- BRbS2, (11-20)-oriented slab, about 8 Å thick, with K for the outermost Rb: HSE06 ionization potential 4.86 eV
- AsKZn (space group P-6m2, #187), Si atom occupying an As lattice site, 1 in 12: AM05 (remark: doubtful: it includes the strain energy of another functional's geometry) substitution energy 1.73 eV
- TiGeTe4, sheet: HSE06 electron affinity 3.93 eV
- MoNbW6 (space group Cmmm, #65), Cr atom occupying a W lattice site (site 2 of 3), 1 in 24: r2SCAN+rVV10 density of states within about 0.4 eV of the Fermi level 0.403 states/eV per atom
- titanite-type CaGe2O5 (space group C2/c), As substituting for Ge (6-fold site), 12.5% As: MS1 calculated widest gap near the Fermi level 2.207 eV, calculated gap between filled and empty levels 0.000 eV
- PdCu4Sb (space group F-43m), neutral Cu vacancy, 24-atom cell, from the pure elements: PBEsol defect formation energy 0.71 eV
- AlCuPt(110) slab (space group F-43m, #216), 10.2 Å film: vdW-DF-cx density of states within about 0.2 eV of the Fermi level 0.357 states/eV per atom
- NiSe (nickel selenide) (space group P6_3/m, #176), (0001) slab, 5.6 Å film: r2SCAN+rVV10 surface energy 0.61 J/m²
- Bi2O6Se(110) slab (space group Ccce, #68), 10.7 Å film: r2SCAN+D3(BJ)-ATM surface energy 0.37 J/m²
- ClHOTh (space group R-3m, #166), neutral Cl-site vacancy, 32-atom cell, from the pure elements: HSE06+D3(BJ) (remark: doubtful: it includes the strain energy of another functional's geometry) defect formation energy 4.71 eV
- TiNiP (space group Pnma), (001) surface, 13.7 Å film: WC work function 3.40 eV
- CaMg3O4 (space group Cmmm), Bi substituting for Ca, 1 in 6: optB86b-vdW net spin moment of the cell 1 μB, largest spin moment on one atom 0.286 μB
- CoGaZr2 (space group P2_1/m, #11): LDA density of states within about 0.2 eV of the Fermi level 0.817 states/eV per atom
- FMnRaSb (space group P4/nmm, #129): PBEsol (remark: not the ground state) energy of formation -1.54 eV per atom
- AgCu4(101) slab (space group P4/mmm, #123), 10.6 Å film: PBEsol surface energy 1.67 J/m²
- Heusler Pd2ScSn, Ti atom occupying a Sc lattice site, 1 in 8: r2SCAN density of states within about 0.4 eV of the Fermi level 0.454 states/eV per atom
- Ruddlesden-Popper Ba2SnO4 (space group I4/mmm), Re substituting for Sn, 1 in 5: HSE06 (remark: doubtful: differences from other cells or methods may come from unequal k-meshes, smearings or other settings) largest spin moment on one atom 1.732 μB
- ordered Sn0.4Ge0.6 (space group Cm, #8), neutral Ge-site vacancy (next to 3 Ge and 1 Sn), 30-atom cell: PBEsol (remark: doubtful: a label or description may not fit the structure that was computed) mean outward shift of the defect site's first shell of neighbours -0.514 Å, largest shift of a host atom 2.305 Å
- CaMgAgGa (space group F-43m), (110) surface, 12.2 Å film: HSE06 calculated band gap 0.00 eV
- SiSrZn (space group P6_3/mmc, #194), neutral Sr-site vacancy, 24-atom cell, from the pure elements: PBEsol defect formation energy 3.54 eV
- MoTa2 (space group C2/m, #12): r2SCAN shortest distance between two atoms 2.749 Å
- Sr2CoWO6 (strontium cobalt tungstate) (space group I4/m, #87), (100) slab, 11.0 Å film: r2SCAN (remark: not the ground state) net moment 0.30 μB per atom
- AsGa4NP2(11-20) slab (space group P3m1, #156), 5.6 Å film: HSE06 calculated smallest direct gap 1.726 eV
- inverse Heusler CoMn2Sb: PBEsol volume 12.8 Å³ per atom